Computed values

Task: estimate the r2SCAN result for Be3Al2Si6O18 [P6/mcc].
Answer: crystal cohesive energy 6.44 eV atom⁻¹